Simulation summary

| Formula | Space group | Functional | Electrical resistivity at 300 K [μΩ cm] | observed |
|---|---|---|---|---|
| Ba | Fm-3m | DFT (PBEsol) | 49 | Ba (Im-3m): resistivity 34 μΩ cm (298 K) |